DFT results

HSE06 hybrid DFT gives the Au_{Si}-B_{Si} complex in diamond cubic Si (ground-state configuration in each charge state) (remark: the spin is unsure; the pair may not be bound; a charge isn't stable at this strain) an ε(0/-1) − E_VBM at -2% (001) biaxial strain, lowest-energy orientation of 0.913 eV.